Simulation summary

compound; space group; functional; modulus of rigidity (Hill average) [GPa]; Young's modulus E in the Hill approximation [GPa]; highest Γ-point phonon frequency of the simulation cell [cm⁻¹]; excess enthalpy over a mechanical mixture of P4/nmm TiCrN and P4/nmm TiCrC [meV/atom]; VRH Poisson's ratio; longitudinal acoustic velocity (polycrystalline average) [km s⁻¹]
orthorhombic Cr2Ti2CN; Imma, orthorhombic; MACE-MPA-0 (machine-learned potential); 147.5; 368.4; 582.1; 11.85; 0.249; 8.670